Compound; Space group; Theory; Result
Fe-Pt-Co compound Fe7Pt8Co; Cmmm, orthorhombic; AM05; total magnetic moment per atom 1.56 μB/atom
Ge2HfSnO6; P4/m, tetragonal; MACE-MPA-0 (machine-learned potential); "c44 63.27 GPa; Voigt-Reuss-Hill Poisson ratio ν_VRH 0.304; isotropic aggregate V_P 6.039 km/s; polycrystalline shear wave velocity 3.203 km/s; Debye temperature (elastic) 454.9 K"